Calculated properties

Measurements on GaP0.8As0.2 (alloy, F-43m) find a band gap of 2.06 eV (polycrystal, indirect, photovoltaic and luminescence).
Q: What does Hartree-Fock give for Ga5P4As in #44?
A: The computed Eg is 7.5 eV.

Task: estimate the AM05 result for Pb2HfOS3 in Immm (on the lattice of Ba2HfOS3).
Answer: computed Eg 0.9 eV

Q: What does HSE06 give for W4MoC4 in I4/m?
A: The computed Eg is 0.0 eV.

Task: estimate the HSE06 result for Zn2SeSF2 in #1.
Answer: computed Eg 3.1 eV

Q: What does HSE06+D3(BJ) give for Sn3Ti2S7Se3 in #156 (+1.5% strain along [11-20], no Poisson relaxation)?
A: The computed Eg is 0.7 eV.

Q: What does r2SCAN give for Hg4Zn4Se7S in P1?
A: The computed Eg is 0.6 eV.

Task: estimate the optB86b-vdW result for GaMnIr2 in #123 (in the Ir2ZnGa lattice).
Answer: computed Eg 0.0 eV

Task: estimate the HSE06 result for AgK2OI in #123.
Answer: computed Eg 2.3 eV